When the reaction Ni(CH2CHCH)(Cp)* → Ni(Cp)* + CH2CHCH* on Ni(111) is calculated with harmonic transition-state theory on r²SCAN+rVV10//rev-vdW-DF2 (remark: the same calculation in rev-vdW-DF2 missed its lab check on barriers), the log10 of the forward rate constant in s⁻¹ at 200 °C is 11.0, the log10 of the forward rate constant in s⁻¹ at 300 °C is 11.3, the log10 of the forward rate constant in s⁻¹ at 400 °C is 11.6 and the lg(k<sub>rev</sub>/s⁻¹) at 300 °C, site-normalised, unit coverages is 12.3. When w-Zn<sub>0.833</sub>Ca<sub>0.167</sub>O with a 180° domain wall on (10-10) (IDB* zigzag inversion boundary, a single random decoration of 216 lattice sites) is calculated with r²SCAN on r²SCAN+rVV10 geometries (remark: not checked against measurements; the path didn't fully converge), the mean areal energy barrier for flat-wall motion over one step is 204 mJ/m². When an In atom (neighbours O at 2.03, 2.04, 2.08, 2.24 and 2.30 Å; nearest metal Zn at 3.01 Å; 5.35 Å from the defect) at an O vacancy (charge +1; the missing O was bonded to 1 In, 1 Ga and 2 Zn; nearest metals Ga at 1.9 Å, Zn at 2.0 Å, Zn at 2.4 Å, In at 2.6 Å and In at 3.4 Å) in amorphous 3:1:2 indium-gallium-zinc oxide is calculated with r²SCAN (remark: a learned potential made the glass; this form is never the stable one in HSE06), the N<sub>s</sub>↑ − N<sub>s</sub>↓ in the atom's PAW sphere is 0.002 electrons, the on-site p spin magnetisation within the PAW radius is 0.001 electrons and the n<sub>d</sub>↑ − n<sub>d</sub>↓ in the atom's PAW sphere is 0.000 electrons. When C at the O position (C<sub>O</sub>) in periclase (magnesium oxide) (q = +1, S = 3/2, near-Oh symmetry) is calculated with HSE, the total net spin on carbon atoms is 2.21 electrons, the total net spin on magnesium atoms is 0.28 electrons and the total net spin on oxygen atoms is 0.51 electrons. When S at the C position (S<sub>C</sub>) in 4H-silicon carbide (ground-state configuration in each charge state) is calculated with HSE (remark: not checked against measurements), the (+2/+1) charge transition level above the VBM at -1.5% hydrostatic volume change is 2.523 eV, the (+2/+1) charge transition level above the VBM at +1.5% hydrostatic volume change is 2.497 eV, the (+2/+1) charge transition level above the VBM at -2% biaxial strain in the (001) plane is 2.458 eV, the (+2/+1) charge transition level above the VBM at +2% biaxial strain in the (001) plane is 2.352 eV, the (+2/+1) charge transition level above the VBM at -1% strain under uniaxial stress along [100], most favorable defect orientation is 2.440 eV and the (+2/+1) charge transition level above the VBM at +1% strain under uniaxial stress along [100], most favorable defect orientation is 2.454 eV. We ran PBEsol + non-self-consistent spin-orbit coupling on rescaled r²SCAN geometries on a free-standing 1.69 nm thick (111) film of PtAl (P213) (24 atomic layers, unlike faces with the top one Pt-terminated and cut 0.87 Å above the next Al layer, 300 K, current along [10-1]) (remark: not checked against measurements) and found that its G<sub>ball</sub>/W is 3.85 G₀/nm, its ballistic conductance per unit cross-sectional area is 0.177 ×10¹⁵ S/m², its area-normalized ballistic conductance relative to bulk is 0.888 and its relative conductivity σ/σ<sub>bulk</sub> (constant-τ approximation, same τ for both) is 0.493. When the reaction O-H* + MoO2Cl2 → O-MoO2Cl* + HCl at a full inhibitor layer of aniline (bound by aniline + OH* → C6H6N* + H2O; 4.5 per nm²) on non-crystalline Al<sub>2</sub>O<sub>3</sub> with 7.2 surface OH groups per square nanometer (1.11 nm² periodic slab model) is calculated with r²SCAN+rVV10 (remark: an unconfirmed saddle; one patch of a glass that a learned potential made; the slab has a lower form), the transition-state H–Cl distance (reacting atoms) is 1.35 Å, the transition-state Mo–O distance (reacting atoms) is 2.31 Å, the transition-state O–H distance (reacting atoms) is 1.67 Å and the transition-state Mo–Cl distance (reacting atoms) is 2.62 Å. When a free-standing 0.61 nm thick (111) film of CoSi2 (Fm-3m) (6 atomic layers, both faces Si-terminated and cut 0.77 Å above the next Co layer, with 8.2 H atoms/nm² adsorbed in an ordered layer on the top face) is calculated with RPBE on rescaled r²SCAN geometries (remark: this method missed its lab check on elements' work functions), the work function Φ averaged over both faces is 4.59 eV.